Computed values

- amorphous In-Ga mixed oxide with a molar In-to-Ga ratio of 3:1, O atom (bonded to 4 In; 3.48 Å from the defect) at interstitial H (charge +1; as a hydroxyl; nearest metals In at 2.7 Å, In at 2.8 Å, In at 2.8 Å, Ga at 3.0 Å and In at 3.2 Å): LAK on r2SCAN geometries (remark: such values missed their lab check; a learned potential made the glass; includes a lasting rearrangement of the glass) NQCC C_Q for ¹⁷O 2.48 MHz
- amorphous SiO₂ surface bearing 4.1 OH groups per nm², methoxo(methyl)bis(methylcyclopentadienyl)hafnium adsorbed, slab cell with a surface area of 1.45 nm²: r2SCAN+rVV10 (remark: one patch of a glass that a learned potential made; the reference surface relaxed to a lower form; the slab has a lower form) dipole moment change per cell upon adsorption (positive end outward = positive) 0.32 e Å, adsorption-energy ZPE correction 0.05 eV, harmonic adsorption entropy at 250 °C and 1 bar -232 J/(mol K)
- amorphous In-Zn oxide (In:Zn = 1:5), O atom (bonded to 1 In and 3 Zn at 1.90 to 2.22 Å), defect-free, quenched sample 1: r2SCAN (remark: such values missed their lab check; a learned potential made the glass; the sign means little, as η is near 1) NQCC C_Q for ¹⁷O 2.92 MHz, electric field gradient asymmetry parameter 0.95
- polar orthorhombic (Pca21) HfO₂ with Al on 3.12% of the cation sites and F on 1.56% of the anion sites, unstressed, disorder represented by a single Hf₃₁AlO₆₃F quasirandom cell: r2SCAN direction-averaged clamped-strain static permittivity 21.6, low-frequency dielectric constant along [100], the long axis, at constant strain 18.8, static dielectric constant along b at fixed strain 23.5, static dielectric tensor component ε33 at fixed strain, with 3 along the polar axis c 22.5
- gas-phase dissociative ionization e⁻ + ZrF4(py) → ZrF4 + pyridine⁺ + 2 e⁻, py: pyridine: B2GP-PLYP-D3(BJ)//ωB97X-D3(BJ) (remark: not checked against measurements) thermochemical threshold Eth(0 K) 10.27 eV
- Al-substituted wurtzite ZnO (cation-site fraction 12.5%) with compensating cation vacancies (cation-site fraction 6.25%), unstressed, disorder represented by a single Zn₃₉Al₆O₄₈ quasirandom cell: PBEsol (remark: not checked against measurements) unit-cell edge length a 3.211 Å, lattice parameter c 5.159 Å
- bcc molybdenum, substitutional rhenium atom: r2SCAN (remark: the same calculation in PBEsol missed its lab check) elastic dipole P, with Pij = P δij (positive for expansion of the host) -1.6 eV
- rutile germanium dioxide, substitutional zinc impurity at the germanium site, lowest-energy configuration for each charge state: HSEsol (remark: not checked against measurements) charge-state -2 relaxation volume, Fermi level pinned to the valence band edge 7.6 Å³, relaxation volume (charge state -2, electron reservoir at the CBM) -9.1 Å³, biaxial strain coefficient of the formation energy ((001) plane, tensile strain positive) in charge state -2, Fermi energy at the valence-band maximum -159 meV/%, formation energy strain slope, uniaxial tension ∥ [100], q = -2, EF − E_VBM = 0 -41 meV/%
- Rh(CH₃C(O)CC(CH₃)O)(CO)₂ on Al/Rh-terminated RhAl(110): rev-vdW-DF2 (remark: this method missed its lab check) E_f (vs. Rh(s), CH₄(g), H₂O(g), H₂(g)) 7.11 eV
- silicon-I, substitutional indium atom adjacent to a substitutional boron atom, net magnetization 0 μB (q = 0), 1 μB (q = -1): HISS (remark: the spin is unsure; such values missed their lab check) E_rel (q = 0, from the q = -1 geometry) 0.20 eV, Huang–Rhys factor in charge state 0, starting from the geometry of charge state -1 16, accepting-mode phonon energy ħΩ for charge state 0, along the 0/-1 configuration coordinate 13 meV, E_rel (q = -1, from the q = 0 geometry) 0.31 eV, Huang–Rhys factor in charge state -1, starting from the geometry of charge state 0 17, accepting-mode phonon energy ħΩ for charge state -1, along the 0/-1 configuration coordinate 19 meV
- RuO₄(a) → RuO₃(a) + O(a) on the Ru(0001) surface with a preadsorbed silicon density of 11.8 atoms/nm², lateral cell area: 1.02 nm²: harmonic transition-state theory on RPBE//rev-vdW-DF2 (remark: it may split as it lands; the layer has a lower arrangement that the search missed; the barrier may be too high, as the path starts above the reactants' lowest state; the saddle has no imaginary mode on a rigid slab; the surface itself rearranges; the layer rearranges into a lower form than its reference; may be too fast, as any rise to the separated fragments isn't counted) log10 k_fwd (s⁻¹) at 200 °C 10.7, log10 k_fwd (s⁻¹) at 300 °C 11.1, log10 k_fwd (s⁻¹) at 400 °C 11.4
- gas-phase dissociative electron attachment e⁻ + HfMe4 → HfMe3⁻ + CH3: PBE0-D3(BJ)//ωB97X-D3(BJ) (remark: not checked against measurements) thermochemical threshold Eth(0 K) 3.05 eV
- (100) face of Cu₂O with 5.6 bridging OH groups per square nanometer, as a model of natively oxidized copper, against amorphous SiO₂ with 4.1 OH groups per square nanometer, initial uptake of HfCl4 after the inhibitor butylphosphonic acid (100 Pa; a layer with a one-molecule gap in each cell wherever it stays), precursor pressure at the surface 10 Pa: transition-state theory on optB88-vdW//r2SCAN+rVV10 (no better than guessing on published processes) (remark: r2SCAN+rVV10 missed its lab check on sticking probabilities; first steps on ideal surfaces, not a film's selectivity; one patch of a glass that a learned potential made; the slab has a lower form; this approach missed its lab check on selectivity; uptake on SiO2 may be too high; uptake on oxidised Cu is rough) log₁₀ of the uptake-rate ratio of oxidized Cu to SiO₂ at 150 °C -15.2, log₁₀ of the uptake-rate ratio of oxidized Cu to SiO₂ at 250 °C -13.1, log₁₀ of the uptake-rate ratio of oxidized Cu to SiO₂ at 350 °C -11.6
- gaseous Si(NMe2)2, name: bis(dimethylamido)silicon: ωB97M-V without VV10//ωB97X-D3(BJ) electric dipole moment 1.83 D
- ZB gallium arsenide, carbon at an interstitial site, charge 0, spin 1, about Cs symmetry, nucleus: As with 4 Ga at 2.42 to 2.46 Å, 4.92 Å from the atom with the most spin, mean of 2 alike: PBEsol on HSE06 geometries arsenic-75 quadrupolar coupling constant CQ 14.4 MHz, Voronoi spin population of the atom 0.038 electrons
- wurtzite aluminum nitride in P6₃mc, substitutional mercury impurity at the aluminum site, lowest-energy configuration for each charge state: HSE06 (remark: not checked against measurements) thermodynamic transition level ε(+1/0) relative to the valence band maximum at a hydrostatic volumetric strain of -1.5% 0.572 eV, thermodynamic transition level ε(+1/0) relative to the valence band maximum at a hydrostatic volumetric strain of +1.5% 0.579 eV, Fermi level above EV at which the stable charge state changes between +1 and 0, with -2% biaxial strain in the (001) plane 0.801 eV, Fermi level above EV at which the stable charge state changes between +1 and 0, with +2% biaxial strain in the (001) plane 0.363 eV, defect level E(+1/0) − Ev in the most stable orientation, uniaxially stressed along [100] to -1% strain 0.649 eV, defect level E(+1/0) − Ev in the most stable orientation, uniaxially stressed along [100] to +1% strain 0.580 eV